Computed values

## ScHf2Ga3 (space group Imm2), (116) surface
DFT (r2SCAN) results
surface energy: 1.58 J/m2

## Ti4GaC2 (space group P63/mmc), (10-10) surface
r2SCAN+rVV10 results
surface energy: 2.51 J/m2

## DyZn (space group Pm-3m), (211) surface
DFT (r2SCAN) results
remark: perhaps lowered by a distortion
surface energy: 1.27 J/m2

## Mg2Si2Sb3P (space group C2), (40-1) surface
DFT (r2SCAN) results
remark: may be polar
surface energy: 0.68 J/m2